According to DFT (r2SCAN), alpha-Al₂O₃ (R3̄c) has a K_0 of 256 GPa. In experiments on it, the bulk modulus is 251 GPa (trigonal, polycrystal, 293 K).

At the DFT (r2SCAN) level, Lu₄Cu₃ZnSn₄ (P4̄3m) shows a K_0 of 85 GPa.

At the DFT (r2SCAN) level, chalcopyrite BeGeP₂ shows a K_0 of 91 GPa.

According to DFT (r2SCAN), BaBiCuSe3 (Pnma) has a K_0 of 43 GPa.

According to DFT (r2SCAN), CaZrSiF₂ (P3m1) has a K_0 of 79 GPa.

At the r²SCAN+rVV10 level, Rb2AgAsSe4 (Fddd) shows a K_0 of 16 GPa.

At the DFT (r2SCAN) level, Sc₄Nb₅C₄N₅ (P6₃mc) shows a K_0 of 264 GPa.

According to r²SCAN+rVV10, BaPdS₂ (Cmcm) has a K_0 of 49 GPa.

According to r²SCAN+rVV10, OF (C2) has a K_0 of 10 GPa.

At the DFT (r2SCAN) level, PtSe (P4₂/mmc) shows a K_0 of 118 GPa.

According to DFT (r2SCAN), Ti₂AlC (P6₃/mmc) has a K_0 of 145 GPa. When Ti2AlC (MAX phase, P63/mmc) is measured, the bulk modulus is 144 GPa.

At the DFT (r2SCAN) level, Li3Ag2Zn4 (P-3m1) shows a K_0 of 66 GPa.

At the r²SCAN+rVV10 level, PtAuTe₄ (C2/m) shows a K_0 of 61 GPa.

According to r²SCAN+rVV10, MgZn₂S₃ (Imm2) has a K_0 of 74 GPa.

At the DFT (r2SCAN) level, BaThIr₂Si₆ (P4mm) shows a K_0 of 125 GPa.

According to DFT (r2SCAN), DyThNi₃P₃O (P4/nmm) has a K_0 of 164 GPa.